First-principles data

transition-state theory on optB88-vdW//r2SCAN+rVV10 predicts that the reaction O-H* + RuCpEt(CO)2 → O-Ru(C5H5)(CO)2* + C2H6 (RuCpEt(CO)2 = dicarbonyl(cyclopentadienyl)(ethyl)ruthenium) on TiN(111) terminated by a full O overlayer where the next N plane would sit, with one H per three O (0.93 nm² cell, gas at 10 Pa) (remark: r2SCAN+rVV10 missed its lab check on sticking probabilities; with estimated vibrations) has a log10[k(250 °C)/s⁻¹] for the adsorbed precursor state reacting of -11.3. r2SCAN-D4//ωB97X-D3(BJ) gives the gas-phase ion-pair formation e⁻ + ZnMeI → ZnMe⁺ + I⁻ + e⁻ (remark: not checked against measurements) a thermodynamic energy threshold E_thr at 0 K of 7.90 eV. B2GP-PLYP-D3(BJ)//ωB97X-D3(BJ) gives the gas-phase dissociative electron attachment e⁻ + GeH2(OMe)2 → GeH2(OMe)⁻ + OCH3 (remark: not checked against measurements) a thermodynamic energy threshold E_thr at 0 K of 2.19 eV. transition-state theory on r2SCAN+rVV10 predicts that the reaction H2O(g) → OH* + H* (dissociative adsorption; OH goes to the In rest atom and H to the In adatom) at an adatom and the nearest rest atom (bare In and bare In) on bare InN(0001)-2×2 surface with In adatoms (1.30 nm² cell) (remark: this method missed its lab check on barriers) has a decadic logarithm of the rate per available site in 1/s, from the gas phase over the barrier, at 1 Torr and 400 °C of 3.7, a decadic logarithm of the rate per available site in 1/s, from the gas phase over the barrier, at 1 Torr and 550 °C of 3.5, a decadic logarithm of the rate per available site in 1/s, from the gas phase over the barrier, at 1 Torr and 700 °C of 3.4, a common logarithm of the rate constant in s⁻¹ for the adsorbed reactant to cross the barrier at 400 °C of 6.8, a common logarithm of the rate constant in s⁻¹ for the adsorbed reactant to cross the barrier at 550 °C of 7.8 and a common logarithm of the rate constant in s⁻¹ for the adsorbed reactant to cross the barrier at 700 °C of 8.6. r2SCAN-D4//ωB97X-D3(BJ) predicts that the gas-phase reaction HF + SiH(NH2)3 → H2 + SiF(NH2)3 (second reactant: a molecular model of a hydride on nitride; surface modeled: silicon nitride) (remark: not checked against measurements) has an enthalpy barrier at 298 K with respect to the free reactants on the singlet potential energy surface of 56.9 kJ/mol. B2GP-PLYP-D3(BJ)//ωB97X-D3(BJ) gives gaseous SiEt2Cl2 (name: dichlorodiethylsilane) (remark: not checked against measurements; the ion is at best metastable) a VDE (anion) of 2.12 eV. ωB97M-V//ωB97X-D3(BJ) gives the gas-phase dissociation BMe2(NH2) → BMe2 + NH2 (remark: not checked against measurements) a bond dissociation energy at 0 K of 5.88 eV. rev-vdW-DF2 predicts that the CCCCC_ad → CCCC_ad + Cad step on the Si-terminated PtSi(011) slab (bulk cell with b < a < c) (remark: not checked against measurements) has a reaction energy at infinite separation of the adsorbed species of 0.98 eV. rev-vdW-DF2//r2SCAN+rVV10 predicts that the ligand transfer F* + Si(CH3)4 → CH3* + SiF(CH3)3, which hands CH3 to a top Zr atom (originally bonded to 5 F and 3 O) on F-terminated m-ZrO2(-111) (18.0 F nm⁻²) (1.33 nm² cell) (remark: not checked against measurements; other bonds change too; the product has a lower form; the starting site has a lower form; the surface is metastable, as it has a lower form) has a reaction energy from the separated reactants to the separated products of 1.33 eV and a product desorption energy of 0.89 eV. rev-vdW-DF2//r2SCAN+rVV10 gives the removal of one surface atom as ZnBr2(g) on rearranged variant of OH/a-InGaZnO4 after 3.4 Br-for-OH substitutions per nm² (1.16 nm² cell) (remark: not checked against measurements; a rebuilt layer, which a real surface needn't reach; an upper bound; one patch of a glass that a learned potential made) a lowest-energy removal cost among the sites examined, any ligands taken off the surface of 3.48 eV. DD-PBE0 gives interstitial Cl in amorphous Ga2O3 (at a site where it rests at charge -1 as a chloride ion, with Cl bonded to Ga at 2.31 Å, Ga at 2.35 Å, Fermi level at the conduction band minimum, against ½Cl2) (remark: a learned potential made the glass; not checked against measurements; one site in one model) a formation energy in charge state -1 of -2.08 eV. r2SCAN+rVV10//rev-vdW-DF2 predicts that the (102) surface of Rh2Si (Pnma) (outer planes as cut: Si/Rh/Rh/Rh at depths of 0.0/0.2/0.7/1.1 Å, axes: 5.5 × 3.9 × 7.4 Å) (remark: not checked against measurements) has an electron work function of 4.87 eV. scalar-relativistic CCSD(T) gives a neutral Mg atom interacting with a neutral Cu atom in vacuum (lowest electronic state found, head-on collision, by centre-of-mass energy) (remark: not checked against measurements) a turning-point distance for a collision energy of 1 eV of 1.823 Å, a turning-point distance for a collision energy of 3 eV of 1.648 Å, a turning-point distance for a collision energy of 10 eV of 1.380 Å, a turning-point distance for a collision energy of 30 eV of 1.125 Å, a turning-point distance for a collision energy of 100 eV of 0.876 Å and a turning-point distance for a collision energy of 300 eV of 0.656 Å. HSE06 ΔSCF gives a C atom (bonded to 3 Si at 1.78 to 1.79 Å; 0.0 Å from the defect's centre; 0.2 Å into the 4H-SiC from the interface) at a C dangling bond (backed by three Si) (charge -1; 0.2 Å into the 4H-SiC from the interface) in a stack of SiO2 on a 4H-SiC(1-100) substrate (remark: atoms' shifts narrowly missed their lab check; one small model of the interface) a XPS binding-energy shift of C 1s from the same atom's defect-free value of -2.51 eV. HSE gives a P(Si)-P(Si) pair in alpha-quartz O2Si (P3_221) (charge +1, spin 1/2, about C1 symmetry, nucleus: O with 1 P at 1.55 Å and 1 Si at 1.67 Å, 4.24 Å from the atom with the most spin) (remark: this charge is never the stable one) a Np↑ − Np↓ in the atom's PAW sphere of 0.013 electrons. r2SCAN+rVV10 gives the band of the C-H stretch of CH3 bonded to N (the higher in wavenumber of 2 such; 2 modes per cell) at the reacting site after the step Ge-H* + SiMe3(NMe2) → Ge-NMe2* + SiHMe3 on H–Ge(100)(2×1) with one Ge–H bond per dimer atom (1.3 nm² cell) (remark: not checked against measurements; this method's intensities are noisy on Si and Ge, and weak ones by twofold or more; the product may have lower forms) a surface-normal component of the infrared intensity per cell of 28 km/mol. RPBE on r2SCAN geometries gives a recoiling Al atom in AlN (P6_3mc) (wurtzite structure, bonded to 4 N, 192-atom cell at 0 K, kicked about 3° off [11-20], 33° from pointing at a bonded neighbour, on a line that passes 0.2 Å from the Al atom 3.1 Å ahead, one trajectory after a recoil of 61.6 eV) (remark: not checked against measurements) a stored defect energy after relaxation of 9.09 eV. transition-state theory on rev-vdW-DF2//r2SCAN+rVV10 predicts that the reaction [C5H9O2]* + HfCp(NMe2)3 → NMe2* + [C5H9O2]Hf(C5H5)(NMe2)2* (HfCp(NMe2)3 = (cyclopentadienyl)tris(dimethylamido)hafnium) at a full inhibitor layer of pivalic acid (bound by tBuCOOH + OH* → C5H9O2* + H2O; 3.3 per nm²), less one molecule per cell, on amorphous HfO2 with 6.7 OH per nm² (1.19 nm² cell, gas at 10 Pa) (remark: not checked against measurements; a product has no bond to the surface, and might desorb; an unconfirmed saddle; one patch of a glass that a learned potential made; with estimated vibrations) has a log10 of the site-normalized net reaction rate in s⁻¹ at 150 °C, with competing channels neglected of -20.8, a log10 of the site-normalized net reaction rate in s⁻¹ at 250 °C, with competing channels neglected of -17.9 and a log10 of the site-normalized net reaction rate in s⁻¹ at 350 °C, with competing channels neglected of -16.0. a collision-limit estimate on PBE0-D3(BJ) gives the gas-phase reaction [Hf(OH)4]2 → 2 Hf(OH)4 (remark: not checked against measurements) a log₁₀ of the upper-bound high-pressure-limit rate coefficient in s⁻¹ at 200 °C of 6.4, a log₁₀ of the upper-bound high-pressure-limit rate coefficient in s⁻¹ at 300 °C of 9.0 and a log₁₀ of the upper-bound high-pressure-limit rate coefficient in s⁻¹ at 400 °C of 10.9. RPBE//rev-vdW-DF2 predicts that the surface step CH2CHCCH* + O* → CHCHCCH* + OH* on the (110) face of molybdenum has an activation barrier from reactants adsorbed at infinite separation of 1.48 eV. B2GP-PLYP-D3(BJ)//ωB97X-D3(BJ) gives the gas-phase dissociative ionization e⁻ + MoOS2 → MoOS + S⁺ + 2 e⁻ (remark: not checked against measurements) a thermodynamic energy threshold E_thr at 0 K of 14.84 eV. harmonic transition-state theory on rev-vdW-DF2 predicts that Al(C2H5)I dissociation into AlI and C2H5 on the Al-terminated (110) surface of γ-TiAl (remark: this method missed its lab check on barriers) has a lg(k_fwd/s⁻¹) at 200 °C of 8.3, a lg(k_fwd/s⁻¹) at 300 °C of 9.0, a lg(k_fwd/s⁻¹) at 400 °C of 9.4 and a 300 °C reverse rate constant per site at unit coverages, log10(k/s⁻¹) of 11.7. PBEsol ΔSCF on r2SCAN+rVV10 geometries gives a Pt atom (in C8H13Pt; bonded to 7 C, and to 2 Ru of the surface) of the adsorbed product of the step Pt(MeCp)Me3 → Pt(MeCp)Me2* + Me* on (2×2)-O_hcp/Ru(0001) at θ_O = 0.25 (coverage 0.99 per nm²) (remark: its lab check passed, but had no case like this; its calibration, in a metal, may not carry over; the product may have lower forms; less sure for a transition metal in a compound) an EB(Pt 4f7/2) (EF = 0, calibrated to one experimental line) of 72.49 eV. optB88-vdW//rev-vdW-DF2 gives SiH3N(CH3)2 adsorbed on Si-terminated CoSi2(111) (remark: the same calculation in rev-vdW-DF2 missed its lab check on binding energies) a Gibbs adsorption energy within the harmonic approximation at 200 °C and 10 Pa of 0.38 eV, a Gibbs adsorption energy within the harmonic approximation at 300 °C and 10 Pa of 0.66 eV and a Gibbs adsorption energy within the harmonic approximation at 400 °C and 10 Pa of 0.94 eV. a collision-limit estimate on ωB97M-V//PBE0-D3(BJ) with Lindemann falloff gives the gas-phase reaction SiCl3OCH(CH2N(CH3)2)(CH3) → CH3N(CH2)CH3 + SiCl3OCHCH3 (remark: not checked against measurements) a log10 of the upper-bound rate coefficient in s⁻¹ (300 °C, 100 Pa N2 buffer gas) of -9.2. transition-state theory on r2SCAN+rVV10 gives the reaction Si-H + HF → Si-F + H2 of one molecule with one Si-H bond in a-SiN:H with 20 at.% H (Si44N62H26 model) (at one 1.48 Å bond picked for a low transition state, with the attacked Si bonded to H at 1.48, N at 1.69, N at 1.72 and N at 1.78 Å, and the leaving H to 1 Si) (remark: not checked against measurements; the glass is a bond-switching model; other bonds change too; no tunnelling or back reaction) a log10 of the frequency factor in s⁻¹ at 900 °C, zero-point term included of 12.3. GGA-PBEsol predicts that the asymmetric 51.7° grain boundary (6 -8 5)/(2 0 -1) (Σ25) in fcc Cu (remark: not checked against measurements) has a grain boundary energy per unit area of 0.95 J/m2. r²SCAN gives an O atom (bonded to 2 In and 2 Zn; 2.90 Å from the defect) at an O vacancy (charge 0; the missing O was bonded to 1 In, 1 Ga and 2 Zn; nearest metals Zn at 1.6 Å, Zn at 1.7 Å, In at 2.1 Å, Ga at 2.9 Å and Ga at 3.7 Å) in amorphous In-Ga-Zn oxide (In:Ga:Zn = 1:1:2) (remark: not checked against measurements; a learned potential made the glass; includes a lasting rearrangement of the glass; with the core hole its sign may differ) an O 1s binding energy shift without final-state effects, relative to the O average in the defect-free film of -0.07 eV and an initial-state ΔBE(O 1s) vs. the same atom without the defect of 0.12 eV. DD-PBE0 + transition-state theory with r2SCAN prefactors predicts that an O vacancy in amorphous In2O3 (180-atom sample no. 6) (remark: a learned potential made the glass; not checked against measurements; the highest saddle's energy is only estimated; corrected for the glass's own relaxation) has a log10 diffusion coefficient (cm²/s) of the defect with charge +2 at T = 100 °C of -15.8, a log10 diffusion coefficient (cm²/s) of the defect with charge +2 at T = 200 °C of -12.7, a log10 diffusion coefficient (cm²/s) of the defect with charge +2 at T = 300 °C of -10.7 and a log10 diffusion coefficient (cm²/s) of the defect with charge +2 at T = 400 °C of -9.4. r²SCAN predicts that Co2HfSi2 (I4/mmm) (r2SCAN structure) has an a-axis ρ₀λ figure of merit in the constant-mean-free-path approximation of 17.0 ×10⁻¹⁶ Ω m², a ρλ along the c axis at constant λ of 8.49 ×10⁻¹⁶ Ω m² and a resistivity-mean free path product ρλ in the constant-λ approximation (from the orientationally averaged conductivity) of 12.7 ×10⁻¹⁶ Ω m². B2GP-PLYP-D3(BJ)//ωB97X-D3(BJ) gives gaseous Co(EtCp)2 (name: bis(ethylcyclopentadienyl)cobalt) (remark: not checked against measurements) a VEA of 0.43 eV, an AEA of 0.78 eV and a VDE (anion) of 1.35 eV. HSE06 ΔSCF on r2SCAN geometries gives N(i) in ordered Hf0.5Zr0.5O2 (Pc) (polar orthorhombic phase, Hf and Zr in alternate (001) planes, charge -3, on the O site with 2 Zr at 2.04 to 2.16 Å and 1 Hf at 2.13 Å, atom: N with 2 Hf at 2.07 to 2.14 Å, 2 Zr at 2.10 to 2.24 Å and 4 O at 2.32 to 2.53 Å, part of the defect) (remark: such values missed their lab check; metastable, as the same atoms form a lower defect) a N 1s binding energy minus that of nitrogen substituting for oxygen in charge state -1 of -0.60 eV.